| Formula | System | Functional | Remark | Segregation energy at the most favourable site relative to the corresponding bulk NiSi site, negative if bound [eV] |
|---|---|---|---|---|
| MnP-type NiSi (110) twin boundary with Ru in place of Si | 1.47 solute atoms per nm² | RPBE | not checked against measurements | -1.14 |